{"formula": "carbon-doped oxide (SiCOH) with one CH3 per Si (amorphous Si22C22O33H66 model)", "case": "reaction Si-O + HCl → Si-Cl + H-O of one molecule with one Si-O bond, at one 1.64 Å bond picked for a low transition state, with the attacked Si bonded to O at 1.62, O at 1.64, O at 1.65 and C at 1.84 Å, and the leaving O to 2 Si at an angle of 127° to the bond", "xc": "transition-state theory on r2SCAN+rVV10", "remark": "not checked against measurements; the glass is a bond-switching model; may be several orders of magnitude too high; rough, as the saddle's unstable mode wasn't resolved; no tunnelling or back reaction", "log10 of the reaction rate constant k in s⁻¹ at 25 °C, starting from the molecular precursor state beside the bond": -11.2, "log10(r/s⁻¹) for the per-bond rate r at 25 °C and an equilibrium gas pressure of 1 bar": -11.3}